Computed values

r²SCAN gives the c-BN(001)/Ru interface an interfacial energy of 4.90 J m-2. r²SCAN gives the 4H-SiC(000-1)/Pt<sub>3</sub>Zn interface an interfacial energy of -0.65 J m-2. r²SCAN gives Zr2Si on InAlAs2(001) an interfacial energy of 0.22 J m-2. r²SCAN gives Cu on InAs(001) an interfacial energy of 1.03 J m-2.